Computed values

- monoclinic TaSb2(10-1)/rhombohedral YI3(0001): r2SCAN+rVV10 (remark: this method failed a lab check: work of separation) W_sep 0.21 J/m²